Computed values

r2SCAN run on VNbSrNaO6(120) surface (P21) finished: surface formation energy = 1.02 J/m²
r2SCAN run on MgB13H11 (C2/m), (100) surface finished: surface formation energy = 0.23 J/m²
r2SCAN run on AlVO4 (F-43m), (100) surface (remark: may be polar) finished: surface formation energy = 0.93 J/m²
r2SCAN run on GdPr5O8(11-20) surface (P3m1) finished: surface formation energy = 1.16 J/m²
r2SCAN run on L10 FeNi (P4/mmm), (001) surface finished: surface formation energy = 2.64 J/m²
r2SCAN run on Co4LaCa3N4(111) surface (P-42m) finished: surface formation energy = 1.29 J/m²
r2SCAN run on Hf3Co4Pd2In3 (I4/mmm), (114) surface finished: surface formation energy = 2.02 J/m²
r2SCAN run on RbBH4 (P42/nmc), (210) surface finished: surface formation energy = 0.17 J/m²
r2SCAN run on MnW2B2(221) surface (P4/mbm) finished: surface formation energy = 3.41 J/m²
r2SCAN+rVV10 run on C18H16N4S2(100) surface (P21/c) finished: surface formation energy = 0.10 J/m²
PBEsol run on ZnBe3Mn12Nb8(310) surface (P2/m), NM calculation finished: surface formation energy = 3.12 J/m²
r2SCAN+U run on W2Cr2InO3F9(0001) surface (R32) (remark: may be polar) finished: surface formation energy = 1.11 J/m²